{"compound": "BaYLiTe3", "space_group": "Cmcm", "method": "DFT-PBEsol", "K0 [GPa]": 37}
{"compound": "Cd2HgZn2Te5", "space_group": "No. 119", "method": "PET-MAD-S 1.6+D3(BJ) (machine-learned potential)", "K0 [GPa]": 44}
{"compound": "YNiCu", "space_group": "No. 51", "system": "(100)-plane biaxial strain: -1%", "method": "r²SCAN+rVV10", "volume per atom [A^3/atom]": 17.3}
{"compound": "C15H15N3O2", "space_group": "No. 2", "system": "under 1 GPa", "method": "rVV10", "maximum first-shell bond length around hydrogen [Å]": 1.101, "volumetric change [%]": -5.968}